r2SCAN+rVV10 predicts that a neutral missing Cr atom (V_{Cr}) (site 1 of 2) in Cr5MnSi2 (P-4m2) (32 atoms/cell) (remark: doubtful) has a density of states within about 0.4 eV of the Fermi energy of 0.684 states/eV per atom, a DOS spin polarization near EF of 8.13 %, a net μ_spin per cell of 3.745 μ_B and a largest single-site spin moment (m_max) of 2.619 μ_B.
PBEsol gives the (100) surface of BaAg2SnS2Se2 (C2) (8.2 Å film) an E_vac − E_VBM of 5.14 eV.
r²SCAN gives Sr2Cu2SSeF2 (P4mm) a computed widest band gap in the vicinity of the Fermi level of 1.895 eV and a computed energy gap between occupied and unoccupied states of 1.895 eV.
MACE-MPA-0 (machine-learned potential) gives a (001) slab of ε-Au3In (10.3 Å thick) a specific surface energy of 0.41 J m⁻².
mTASK gives a (010) slab of SrAuSbTe3 (P2_1/m) (6.6 Å thick) a computed minimum direct band gap of 1.315 eV.
r²SCAN predicts that Al incorporated on the Pt sublattice (Al_{Pt}) in a sheet of platinum(IV) selenide (1/12 substitution) has a WF of 5.96 eV.
r²SCAN predicts that Ca8Ga2Si (C2/m) has a computed VBM–CBM gap of 0.00 eV.
HSE06 gives the (010) surface of Cd4HgS3Te2 (Cm) (6.5 Å film) a computed minimum direct band gap of 2.269 eV.